DFT results

1. Ge substituted at the W position in non-crystalline W64B20N16, mean over sites: RPBE on r²SCAN geometries (remark: not checked against measurements; a learned potential made the glass; only 2 sites gave a value; sites were chosen for an easy hop of the host's atom) Eb(solute–V_W), neighbouring pair, positive for attraction 0.35 eV, vacancy-mediated migration barrier into an adjacent W vacancy 0.26 eV, vacancy-mechanism activation energy referenced to W self-diffusion, ΔEm − Eb with Eb positive for attraction -0.80 eV
2. gallium-doped Hf0.25Zr0.75O2, antipolar orthorhombic phase (Pbca), 6.25% of cation sites doped, 1.56% of oxygen sites vacant as compensation, stress-free, one quasi-random Zr23Hf7Ga2O63 cell: DFT (LDA) (remark: not checked against measurements) relative energy (polar Pca2_1 phase = 0) -0.2 meV per formula unit
3. bare monoclinic HfO2(-111), one impact of a neutral 25 eV Kr atom, incident along the normal, aimed at a point 0.1 Å from the highest Hf atom, on a line that passes 1.69 Å from O at the top and 0.10 Å from Hf 0.9 Å below the top, slab at 0 K, at the moment of the greatest force on the projectile: DFT-r2SCAN (remark: not checked against measurements; one trajectory, not a mean) potential energy with respect to the substrate at rest and the projectile at infinite separation 18.14 eV
4. HfZrO4 (space group Pc, monoclinic), complex of lanthanum substituting for zirconium and strontium substituting for hafnium (La_Zr–Sr_Hf), polar orthorhombic phase, Hf and Zr in alternate (001) planes, charge 0, spin 1/2, about C1 symmetry, nucleus: Zr with 8 O at 2.03 to 2.59 Å, 2.2 Å from the atom with the most spin: DD-PBE0 on HSE06 geometries (remark: the defect's images may have set the spin's place) e²qQ/h (⁹¹Zr) 40.7 MHz, spin density integrated over the atom's Voronoi cell -0.017 electrons